wurtzite ZnO, vacancy–F defect pair (v_Zn–F_O), most stable configuration of each charge state by DFT-HSE06 (remark: not checked against measurements) → change in formation energy at a hydrostatic volume change of -1.5% (charge +1, Fermi level at the valence band top) 108 meV, change in formation energy at a hydrostatic volume change of +1.5% (charge +1, Fermi level at the valence band top) -126 meV, change in formation energy at -2% biaxial strain in the (001) plane (charge +1, Fermi level at the valence band top) 177 meV, change in formation energy at +2% biaxial strain in the (001) plane (charge +1, Fermi level at the valence band top) -263 meV, change in formation energy at -1% strain under uniaxial stress along [100] in the most favourable orientation (charge +1, Fermi level at the valence band top) 39 meV, change in formation energy at +1% strain under uniaxial stress along [100] in the most favourable orientation (charge +1, Fermi level at the valence band top) -21 meV
beta-Si3N4 (P63/m), vacancy of Si, in its lowest form at each charge by DFT-HSE06 (remark: not checked against measurements) → change in formation energy at a hydrostatic volume change of -1.5% (charge -2, Fermi level at the valence band top) -40 meV, change in formation energy at a hydrostatic volume change of +1.5% (charge -2, Fermi level at the valence band top) 17 meV, change in formation energy at -2% biaxial strain in the (001) plane (charge -2, Fermi level at the valence band top) -333 meV, change in formation energy at +2% biaxial strain in the (001) plane (charge -2, Fermi level at the valence band top) 120 meV, change in formation energy at -1% strain under uniaxial stress along [100] in the most favourable orientation (charge -2, Fermi level at the valence band top) -103 meV, change in formation energy at +1% strain under uniaxial stress along [100] in the most favourable orientation (charge -2, Fermi level at the valence band top) -46 meV
c-Si, substitutional In dopant (In_Si), most stable configuration of each charge state by DFT-HSE06 → change in formation energy at a hydrostatic volume change of -1.5% (charge -1, Fermi level at the valence band top) 107 meV, change in formation energy at a hydrostatic volume change of +1.5% (charge -1, Fermi level at the valence band top) -106 meV, change in formation energy at -2% biaxial strain in the (001) plane in the most favourable orientation (charge -1, Fermi level at the valence band top) 79 meV, change in formation energy at +2% biaxial strain in the (001) plane in the most favourable orientation (charge -1, Fermi level at the valence band top) -351 meV, change in formation energy at -1% strain under uniaxial stress along [110] in the most favourable orientation (charge -1, Fermi level at the valence band top) -33 meV, change in formation energy at +1% strain under uniaxial stress along [110] in the most favourable orientation (charge -1, Fermi level at the valence band top) -82 meV
ordered Hf0.5Zr0.5O2 (No. 7), N–Al defect pair (N_O–Al_Hf), ordered alloy, ground-state structure in each charge state by DFT-HSE06 (remark: the supercell may bias an open shell's anisotropy; not checked against measurements) → change in formation energy at a hydrostatic volume change of -1.5% (charge +3, Fermi level at the valence band top) 45 meV, change in formation energy at a hydrostatic volume change of +1.5% (charge +3, Fermi level at the valence band top) -68 meV, change in formation energy at -2% biaxial strain in the (001) plane (charge +3, Fermi level at the valence band top) 108 meV, change in formation energy at +2% biaxial strain in the (001) plane (charge +3, Fermi level at the valence band top) -242 meV, change in formation energy at -1% strain under uniaxial stress along [100] (charge +3, Fermi level at the valence band top) 67 meV, change in formation energy at +1% strain under uniaxial stress along [100] (charge +3, Fermi level at the valence band top) -65 meV
baddeleyite-type HfO2, Ti–F defect pair (Ti_Hf–F_O), most stable configuration of each charge state by DFT-HSE06 (remark: the supercell may bias an open shell's anisotropy; not checked against measurements) → change in formation energy at a hydrostatic volume change of -1.5% (charge -1, Fermi level at the valence band top) 64 meV, change in formation energy at a hydrostatic volume change of +1.5% (charge -1, Fermi level at the valence band top) -43 meV, change in formation energy at -2% biaxial strain in the (001) plane (charge -1, Fermi level at the valence band top) 82 meV, change in formation energy at +2% biaxial strain in the (001) plane (charge -1, Fermi level at the valence band top) -102 meV, change in formation energy at -1% strain under uniaxial stress along [100] (charge -1, Fermi level at the valence band top) 62 meV, change in formation energy at +1% strain under uniaxial stress along [100] (charge -1, Fermi level at the valence band top) -62 meV
sapphire (Al2O3), N at the O position (N_O), most stable configuration of each charge state by DFT-HSE06 (remark: the supercell may bias an open shell's anisotropy; not checked against measurements) → change in formation energy at a hydrostatic volume change of -1.5% (charge 0) 57 meV, change in formation energy at a hydrostatic volume change of +1.5% (charge 0) -56 meV, change in formation energy at -2% biaxial strain in the (001) plane (charge 0) 116 meV, change in formation energy at +2% biaxial strain in the (001) plane (charge 0) -127 meV, change in formation energy at -1% strain under uniaxial stress along [100] in the most favourable orientation (charge 0) 10 meV, change in formation energy at +1% strain under uniaxial stress along [100] in the most favourable orientation (charge 0) -43 meV
Cu (No. 225), substitutional Y dopant (Y_Cu) by DFT-PBEsol (remark: this method missed its lab check) → change in formation energy at a hydrostatic volume change of -1.5% 250 meV, change in formation energy at a hydrostatic volume change of +1.5% -242 meV, change in formation energy at -2% biaxial strain in the (111) plane 416 meV, change in formation energy at +2% biaxial strain in the (111) plane -423 meV, change in formation energy at -1% strain under uniaxial stress along [100] 26 meV, change in formation energy at +1% strain under uniaxial stress along [100] -30 meV
rutile SnO2 (P42/mnm), F on O's site next to a vacancy of Sn, in its lowest form at each charge by DFT-HSE06 (remark: not checked against measurements) → change in formation energy at a hydrostatic volume change of -1.5% (charge -3, Fermi level at the valence band top) 162 meV, change in formation energy at a hydrostatic volume change of +1.5% (charge -3, Fermi level at the valence band top) -188 meV, change in formation energy at -2% biaxial strain in the (001) plane (charge -3, Fermi level at the valence band top) 335 meV, change in formation energy at +2% biaxial strain in the (001) plane (charge -3, Fermi level at the valence band top) -441 meV, change in formation energy at -1% strain under uniaxial stress along [100] in the most favourable orientation (charge -3, Fermi level at the valence band top) 46 meV, change in formation energy at +1% strain under uniaxial stress along [100] in the most favourable orientation (charge -3, Fermi level at the valence band top) -40 meV
4H-SiC, Tc at the Si position (Tc_Si), most stable configuration of each charge state by DFT-HSE06 (remark: not checked against measurements) → change in formation energy at a hydrostatic volume change of -1.5% (charge +1, Fermi level at the valence band top) 113 meV, change in formation energy at a hydrostatic volume change of +1.5% (charge +1, Fermi level at the valence band top) -109 meV, change in formation energy at -2% biaxial strain in the (001) plane (charge +1, Fermi level at the valence band top) 385 meV, change in formation energy at +2% biaxial strain in the (001) plane (charge +1, Fermi level at the valence band top) -221 meV, change in formation energy at -1% strain under uniaxial stress along [100] in the most favourable orientation (charge +1, Fermi level at the valence band top) 127 meV, change in formation energy at +1% strain under uniaxial stress along [100] in the most favourable orientation (charge +1, Fermi level at the valence band top) -28 meV
monoclinic Ga2O3, O–Al defect pair (O_i–Al_Ga), most stable configuration of each charge state by DFT-HSE06 (remark: not checked against measurements) → change in formation energy at a hydrostatic volume change of -1.5% (charge 0) 85 meV, change in formation energy at a hydrostatic volume change of +1.5% (charge 0) -81 meV, change in formation energy at -2% biaxial strain in the (001) plane (charge 0) 189 meV, change in formation energy at +2% biaxial strain in the (001) plane (charge 0) -170 meV, change in formation energy at -1% strain under uniaxial stress along [100] (charge 0) -16 meV, change in formation energy at +1% strain under uniaxial stress along [100] (charge 0) 16 meV
2H-AlN, Hf at the Al position (Hf_Al), most stable configuration of each charge state by DFT-HSE06 (remark: not checked against measurements) → change in formation energy at a hydrostatic volume change of -1.5% (charge +1, Fermi level at the valence band top) 160 meV, change in formation energy at a hydrostatic volume change of +1.5% (charge +1, Fermi level at the valence band top) -155 meV, change in formation energy at -2% biaxial strain in the (001) plane (charge +1, Fermi level at the valence band top) 231 meV, change in formation energy at +2% biaxial strain in the (001) plane (charge +1, Fermi level at the valence band top) -237 meV, change in formation energy at -1% strain under uniaxial stress along [100] in the most favourable orientation (charge +1, Fermi level at the valence band top) 36 meV, change in formation energy at +1% strain under uniaxial stress along [100] in the most favourable orientation (charge +1, Fermi level at the valence band top) -41 meV
Mg1 O1 (No. 225), B–B defect pair (B_Mg–B_Mg), most stable configuration of each charge state by DFT-HSE06 (remark: not checked against measurements) → change in formation energy at a hydrostatic volume change of -1.5% (charge +2, Fermi level at the valence band top) 97 meV, change in formation energy at a hydrostatic volume change of +1.5% (charge +2, Fermi level at the valence band top) -108 meV, change in formation energy at -2% biaxial strain in the (001) plane in the most favourable orientation (charge +2, Fermi level at the valence band top) 176 meV, change in formation energy at +2% biaxial strain in the (001) plane in the most favourable orientation (charge +2, Fermi level at the valence band top) -221 meV, change in formation energy at -1% strain under uniaxial stress along [110] in the most favourable orientation (charge +2, Fermi level at the valence band top) 34 meV, change in formation energy at +1% strain under uniaxial stress along [110] in the most favourable orientation (charge +2, Fermi level at the valence band top) -11 meV
θ-TaN (P-6m2), Re on Ta's site by DFT-PBEsol (remark: not checked against measurements) → change in formation energy at a hydrostatic volume change of -1.5% -77 meV, change in formation energy at a hydrostatic volume change of +1.5% 74 meV, change in formation energy at -2% biaxial strain in the (001) plane -131 meV, change in formation energy at +2% biaxial strain in the (001) plane 100 meV, change in formation energy at -1% strain under uniaxial stress along [100] -13 meV, change in formation energy at +1% strain under uniaxial stress along [100] 28 meV
delta-TiN, Y at the Ti position (Y_Ti) by DFT-PBEsol (remark: not checked against measurements) → change in formation energy at a hydrostatic volume change of -1.5% 260 meV, change in formation energy at a hydrostatic volume change of +1.5% -253 meV, change in formation energy at -2% biaxial strain in the (001) plane 588 meV, change in formation energy at +2% biaxial strain in the (001) plane -511 meV, change in formation energy at -1% strain under uniaxial stress along [100] 119 meV, change in formation energy at +1% strain under uniaxial stress along [100] -109 meV
Ga1 In1 O4 Zn1 (No. 10), Au at the Ga position (Au_Ga), ordered cation arrangement, most stable geometry at each charge q by DFT-HSE06 (remark: the supercell may bias an open shell's anisotropy; not checked against measurements) → change in formation energy at a hydrostatic volume change of -1.5% (charge +1, Fermi level at the valence band top) 154 meV, change in formation energy at a hydrostatic volume change of +1.5% (charge +1, Fermi level at the valence band top) -154 meV, change in formation energy at -2% biaxial strain in the (001) plane (charge +1, Fermi level at the valence band top) 126 meV, change in formation energy at +2% biaxial strain in the (001) plane (charge +1, Fermi level at the valence band top) -107 meV, change in formation energy at -1% strain under uniaxial stress along [100] (charge +1, Fermi level at the valence band top) -28 meV, change in formation energy at +1% strain under uniaxial stress along [100] (charge +1, Fermi level at the valence band top) 26 meV
c-BAs, vacancy–vacancy defect pair (v_B–v_As), most stable configuration of each charge state by DFT-HSE06 (remark: not checked against measurements) → change in formation energy at a hydrostatic volume change of -1.5% (charge +1, Fermi level at the valence band top) 11 meV, change in formation energy at a hydrostatic volume change of +1.5% (charge +1, Fermi level at the valence band top) -29 meV, change in formation energy at +2% biaxial strain in the (001) plane in the most favourable orientation (charge +1, Fermi level at the valence band top) 52 meV, change in formation energy at +1% strain under uniaxial stress along [110] in the most favourable orientation (charge +1, Fermi level at the valence band top) 15 meV
rhombohedral perovskite LaAlO3, H–vacancy defect pair (H_i–v_Al), most stable configuration of each charge state by DFT-HSE06 (remark: rough, as the host's stress is far from linear; not checked against measurements) → change in formation energy at a hydrostatic volume change of -1.5% (charge -2, Fermi level at the valence band top) 132 meV, change in formation energy at a hydrostatic volume change of +1.5% (charge -2, Fermi level at the valence band top) -146 meV, change in formation energy at +2% biaxial strain in the (001) plane (charge -2, Fermi level at the valence band top) -580 meV, change in formation energy at -1% strain under uniaxial stress along [100] in the most favourable orientation (charge -2, Fermi level at the valence band top) -162 meV, change in formation energy at +1% strain under uniaxial stress along [100] in the most favourable orientation (charge -2, Fermi level at the valence band top) -141 meV
zinc-blende Si0.5Ge0.5 (No. 216), Hg at the Si position (Hg_Si), ordered alloy, ground-state structure in each charge state by DFT-HSE06 (remark: not checked against measurements) → change in formation energy at a hydrostatic volume change of -1.5% (charge -1, Fermi level at the valence band top) 89 meV, change in formation energy at a hydrostatic volume change of +1.5% (charge -1, Fermi level at the valence band top) -89 meV, change in formation energy at -2% biaxial strain in the (001) plane in the most favourable orientation (charge -1, Fermi level at the valence band top) -26 meV, change in formation energy at +2% biaxial strain in the (001) plane in the most favourable orientation (charge -1, Fermi level at the valence band top) -424 meV, change in formation energy at -1% strain under uniaxial stress along [110] in the most favourable orientation (charge -1, Fermi level at the valence band top) -85 meV, change in formation energy at +1% strain under uniaxial stress along [110] in the most favourable orientation (charge -1, Fermi level at the valence band top) -106 meV
diamond (C), vacancy–Al defect pair (v_C–Al_C), most stable configuration of each charge state by DFT-HSE06 → change in formation energy at a hydrostatic volume change of -1.5% (charge -2, Fermi level at the valence band top) 218 meV, change in formation energy at a hydrostatic volume change of +1.5% (charge -2, Fermi level at the valence band top) -222 meV, change in formation energy at -2% biaxial strain in the (001) plane in the most favourable orientation (charge -2, Fermi level at the valence band top) 87 meV, change in formation energy at +2% biaxial strain in the (001) plane in the most favourable orientation (charge -2, Fermi level at the valence band top) -1130 meV, change in formation energy at -1% strain under uniaxial stress along [110] in the most favourable orientation (charge -2, Fermi level at the valence band top) -117 meV, change in formation energy at +1% strain under uniaxial stress along [110] in the most favourable orientation (charge -2, Fermi level at the valence band top) -429 meV
α-quartz SiO2 (No. 154), Na at an interstitial site (Na_i), most stable configuration of each charge state by DFT-HSE06 (remark: not checked against measurements) → change in formation energy at a hydrostatic volume change of -1.5% (charge +1, Fermi level at the valence band top) 43 meV, change in formation energy at a hydrostatic volume change of +1.5% (charge +1, Fermi level at the valence band top) -33 meV, change in formation energy at -2% biaxial strain in the (001) plane (charge +1, Fermi level at the valence band top) 161 meV, change in formation energy at +2% biaxial strain in the (001) plane (charge +1, Fermi level at the valence band top) -103 meV, change in formation energy at -1% strain under uniaxial stress along [100] in the most favourable orientation (charge +1, Fermi level at the valence band top) 2 meV, change in formation energy at +1% strain under uniaxial stress along [100] in the most favourable orientation (charge +1, Fermi level at the valence band top) -34 meV
B2 NiAl, Re at the Al position (Re_Al) by DFT-PBEsol (remark: not checked against measurements) → change in formation energy at a hydrostatic volume change of -1.5% 52 meV, change in formation energy at a hydrostatic volume change of +1.5% -46 meV, change in formation energy at -2% biaxial strain in the (001) plane 7 meV, change in formation energy at +2% biaxial strain in the (001) plane -79 meV, change in formation energy at -1% strain under uniaxial stress along [100] 4 meV, change in formation energy at +1% strain under uniaxial stress along [100] -10 meV
fcc Rh, substitutional Ta dopant (Ta_Rh) by DFT-PBEsol (remark: this method missed its lab check) → change in formation energy at a hydrostatic volume change of -1.5% 100 meV, change in formation energy at a hydrostatic volume change of +1.5% -96 meV, change in formation energy at -2% biaxial strain in the (111) plane 206 meV, change in formation energy at +2% biaxial strain in the (111) plane -180 meV, change in formation energy at -1% strain under uniaxial stress along [100] 25 meV, change in formation energy at +1% strain under uniaxial stress along [100] -26 meV
monoclinic ZrO2 (P21/c), Os on Zr's site, in its lowest form at each charge by DFT-HSE06 (remark: the supercell may bias an open shell's anisotropy; not checked against measurements) → change in formation energy at a hydrostatic volume change of -1.5% (charge 0) -24 meV, change in formation energy at a hydrostatic volume change of +1.5% (charge 0) 30 meV, change in formation energy at -2% biaxial strain in the (001) plane (charge 0) -217 meV, change in formation energy at +2% biaxial strain in the (001) plane (charge 0) 171 meV, change in formation energy at -1% strain under uniaxial stress along [100] (charge 0) -8 meV, change in formation energy at +1% strain under uniaxial stress along [100] (charge 0) 11 meV
fcc Au, substitutional Cd dopant (Cd_Au) by DFT-PBEsol (remark: this method missed its lab check) → change in formation energy at a hydrostatic volume change of -1.5% 30 meV, change in formation energy at a hydrostatic volume change of +1.5% -30 meV, change in formation energy at -2% biaxial strain in the (111) plane 17 meV, change in formation energy at +2% biaxial strain in the (111) plane -32 meV, change in formation energy at -1% strain under uniaxial stress along [100] -1 meV, change in formation energy at +1% strain under uniaxial stress along [100] -3 meV